Computed values

Within r2SCAN, tetragonal lead sulfide (PbS₂) (P4₂/mnm) (remark: without LO-TO splitting) is found to have a highest optical phonon frequency at Γ of 309 cm^-1.

Within SCAN+rVV10, Na6OSe2 (P-3m1) (remark: doubtful: the cell isn't fully relaxed) is found to have a calculated E_g of 2.09 eV.

orthorhombic CN (Pnnm) was studied in HSE06, where its calculated E_g equals 5.36 eV.

Hf3C2F (P-3m1) was studied in HSE06, where its heat of formation equals -1.28 eV atom⁻¹.

Within r2SCAN, Pb2Si3Ge3 (Cm) is found to have a maximum phonon frequency at Γ (simulation cell) of 394.1 cm^-1 and a mixing enthalpy with respect to C2/m PbSi₃ and C2/m PbGe₃ of 12.86 meV atom⁻¹.

Within PBEsol, tetragonal cerium nickel oxide (Ce₃Ni₂O₆) (I4/mmm) is found to have a density of 7.746 g/cc, an average nearest-neighbor distance of 2.121 Å, a unit cell dimension a of 3.854 Å, a lattice parameter c of 18.29 Å and a d_avg (Ce site to first-shell neighbours) of 2.401 Å.

monoclinic strontium lanthanum tantalum oxide (Sr₂LaTaO₆) (C2/m) was studied in SevenNet-0 (machine-learned potential), where its volume equals 15.5 Å³ per atom.

Within PBEsol, LaAuZnSb2 (P3m1) is found to have a heat of formation of -0.57 eV atom⁻¹.

Within r2SCAN, trigonal Ga₂Al₂N₃P (P3m1) is found to have a density of 4.331 g/cc, an average nearest-neighbor distance of 1.963 Å, a unit cell dimension a of 3.297 Å, a lattice parameter c of 10.85 Å and a d_avg (Ga site to first-shell neighbours) of 2.078 Å.

monoclinic indium gallium arsenide (InGaAs₂) (Cm) was studied in r2SCAN, where its calculated lowest direct bandgap equals 0.312 eV. Experiment gives Ga0.5In0.5As (alloy, F-43m) a band gap of 0.75 eV.

tetragonal Cd₂SnGeP₄ (I4̄) ((100)-plane biaxial strain: +3.6%) was studied in MACE-MPA-0+D3(BJ) (machine-learned potential), where its lowest optical-branch frequency at the BZ center (negative for an imaginary mode) equals 51.16 cm^-1.

Within HLE17, orthorhombic magnesium scandium oxide (MgSc₂O₄) (Cmce) (remark: doubtful) is found to have a hole eff. mass (directional harmonic avg.) of 2.434 m0.